Calculated properties

DFT-LDA predicts that an atomically thin sheet of TaOI2 (space group C2/m, No. 12) (N = 2 layers) has a valence band maximum below the vacuum level of 5.18 eV.
DFT-LDA predicts that the (100) facet of In3PAs2 (space group Imm2, No. 44) (t_film = 4.3 Å) has a valence band maximum below the vacuum level of 5.33 eV.